Simulation summary

1. triclinic AlTaO$_4$ (aluminium tantalate) [P1], ordered Cm structure with 62% unlike-atom pairs: PBEsol energy relative to the Cmc21 order -70.63 meV/atom